Simulation summary

At the r²SCAN level, the (001) surface of ScTiNi in Pnma (7.3 Å film) shows a surface energy of 1.92 J m-2.